Crystal  Case  Method  Remark  Initial-state adsorption energy Ead (negative for binding) [eV]
α-cristobalite SiO2(101) surface with a coverage of 4.9 F/nm²  etch step (*O)3SiF + H(g) → (*O)2SiHF + *O• (H• breaking the Si-O back bond, from the Si side), 1.63 nm² slab model  r²SCAN+rVV10  not checked against measurements  -0.08